| formula | space group | case | functional | volume [Å^3/atom] |
|---|---|---|---|---|
| tetragonal Pb2CdSnS4 | P4mm, No. 99 | +1% (001) biaxial strain | r2SCAN meta-GGA | 25 |